We ran r2SCAN+rVV10 on monoclinic Rb2MnSeS2 (space group C2/m, #12) and found that its 4p-projected electron count per Rb site in the occupied bands is 6.0, its DOS-weighted average of E − E_VBM over occupied Rb 4p states is -10.60 eV, its 3d-projected electron count per Mn site in the occupied bands is 5.5, its DOS-weighted average of E − E_VBM over occupied Mn 3d states is -2.82 eV, its 4p-projected electron count per Se site in the occupied bands is 4.8 and its DOS-weighted average of E − E_VBM over occupied Se 4p states is -1.59 eV.
When monoclinic Zr2Ti3Ge4 (space group P21/c, #14) is calculated with r2SCAN, the V/N is 17.1 A^3/atom.
We ran r2SCAN on cubic LiCe(BH4)3Cl (space group I-43m, #217) and found that its first-neighbor distance r(B–H) is 1.20 Å, its first-neighbor distance r(Li–H) is 1.92 Å, its first-neighbor distance r(Li–Cl) is 2.17 Å and its first-neighbor distance r(Ce–H) is 2.38 Å.
We ran r2SCAN+rVV10 on rhombohedral Cs4CaCl6 (space group R-3c, #167) and found that its electron effective mass in the ab plane is 0.50 m_0 and its electron mass parallel to the c-axis is 0.48 m_0.